First-principles data

PBE+D3(BJ) gives trigonal WMo3S7Se (space group #156) (-3% [1-100] uniaxial strain) an energy relative to the unstrained structure of 11.70 meV per atom and a uniaxial normal stress (compression negative) of -7.083 GPa.
PBE predicts that Cr3InN4 (space group Pm-3m) (remark: not the ground state) has a formation energy from the elements of 0.0 eV per atom.